Simulation summary

| Crystal | Space group | Method | Result |
|---|---|---|---|
| C7H5BrClNO2 | P1 | r2SCAN+rVV10 | n(N 2p) per atom summed over filled states 3.5; barycentre of the filled part of the N 2p band referenced to the valence band edge Ev -3.29 eV; n(Br 4p) per atom summed over filled states 5.0; barycentre of the filled part of the Br 4p band referenced to the valence band edge Ev -1.85 eV; n(Cl 3p) per atom summed over filled states 5.0; barycentre of the filled part of the Cl 3p band referenced to the valence band edge Ev -2.62 eV |
| Cd2TeSe | P-4m2 | r2SCAN+rVV10 | n(Se 4p) per atom summed over filled states 5.2; barycentre of the filled part of the Se 4p band referenced to the valence band edge Ev -2.28 eV |
| Y3Ir2Si2 | Cmcm | r²SCAN | n(Y 4d) per atom summed over filled states 2.1; yttrium 4d band centre (filled states only, Fermi level at zero) -2.32 eV; n(Ir 5d) per atom summed over filled states 8.1; iridium 5d band centre (filled states only, Fermi level at zero) -2.95 eV; n(Si 3p) per atom summed over filled states 3.0; silicon 3p band centre (filled states only, Fermi level at zero) -3.38 eV |
| NaPuMo2O8 | I-4 | r2SCAN+U | n(O 2p) per atom summed over filled states 4.8; barycentre of the filled part of the O 2p band referenced to the valence band edge Ev -4.35 eV |
| CaLaAgSi3 | Fmmm | r²SCAN | n(La 5d) per atom summed over filled states 2.3; lanthanum 5d band centre (filled states only, Fermi level at zero) -2.56 eV; n(La 4f) per atom summed over filled states 0.2; lanthanum 4f band centre (filled states only, Fermi level at zero) -2.10 eV; n(Ag 4d) per atom summed over filled states 9.7; silver 4d band centre (filled states only, Fermi level at zero) -5.96 eV |
| Na2UTiN4 | P2/m | r²SCAN | n(U 6d) per atom summed over filled states 2.0; barycentre of the filled part of the U 6d band referenced to the valence band edge Ev -3.62 eV; n(U 5f) per atom summed over filled states 2.6; barycentre of the filled part of the U 5f band referenced to the valence band edge Ev -1.99 eV; n(Ti 3d) per atom summed over filled states 2.2; barycentre of the filled part of the Ti 3d band referenced to the valence band edge Ev -2.95 eV |
| Y6Al2CN | Fm-3m | r²SCAN | n(N 2p) per atom summed over filled states 4.2; nitrogen 2p band centre (filled states only, Fermi level at zero) -3.79 eV |
| TmMnO3 | P63cm | r2SCAN+U | n(Tm 5d) per atom summed over filled states 1.2; barycentre of the filled part of the Tm 5d band referenced to the valence band edge Ev -3.41 eV; n(Mn 3d) per atom summed over filled states 4.9; barycentre of the filled part of the Mn 3d band referenced to the valence band edge Ev -3.19 eV; n(O 2p) per atom summed over filled states 5.0; barycentre of the filled part of the O 2p band referenced to the valence band edge Ev -2.82 eV |